Simulation summary

| Compound | Symmetry | System | Method | Theoretical energy band gap [eV] |
|---|---|---|---|---|
| LaPt2Sn2 | I4/mmm | - | r2SCAN | 0.00 |
| zinc tin nitride | R-3m | - | HSE06 | 1.97 |
| barium metasilicate | Pm-3m | keeping the SrSiO3 lattice | PBEsol+SOC | 2.77 |
| BaCoIrO6 | P312 | - | PBEsol | 0.00 |
| K2BaTa2O7 | I4/mmm | at a pressure of 8 GPa | HSE06 | 3.65 |
| MgLa3Y2 | P4/mmm | ε = +1.5% along [110], all other strain components zero | PBEsol | 0.00 |
| WPdPt | Cmcm | under biaxial strain of +3.6% in the (100) plane | HSE06 | 0.00 |
| La2SeF2Cl2 | R-3m | [1-100] axis strained uniaxially by +1.2% | DD-r2SCANH+SOC | 4.55 |